{"compound": "hexagonal HoAgPb", "space_group": "P6_3mc, #186", "system": "electron carriers", "method": "r2SCAN + spin-orbit coupling", "remark": "The undoped crystal's own electrons and holes change the coefficient by 10 μV/K or more up to 10²¹ per cm³ at 300 K, up to 10²¹ at 600 K and up to 10²¹ at 900 K, and the second set's often at heavier doping and lower temperature too. Those values hang on the overlap, and on giving electrons and holes the same relaxation time. r2SCAN can close a real gap", "600 K Seebeck coefficient when doped to 1e+18 carriers per cubic centimeter [μV/K]": -28, "600 K Seebeck coefficient when doped to 1e+19 carriers per cubic centimeter [μV/K]": -28, "600 K Seebeck coefficient when doped to 1e+20 carriers per cubic centimeter [μV/K]": -28, "600 K Seebeck coefficient when doped to 1e+21 carriers per cubic centimeter [μV/K]": -30}
{"compound": "cubic ordered Sr0.25Ca0.75O", "space_group": "Pm-3m, #221", "system": "electron carriers", "method": "r2SCAN + spin-orbit coupling", "600 K Seebeck coefficient when doped to 1e+18 carriers per cubic centimeter [μV/K]": -621, "600 K Seebeck coefficient when doped to 1e+19 carriers per cubic centimeter [μV/K]": -423, "600 K Seebeck coefficient when doped to 1e+20 carriers per cubic centimeter [μV/K]": -231, "600 K Seebeck coefficient when doped to 1e+21 carriers per cubic centimeter [μV/K]": -77}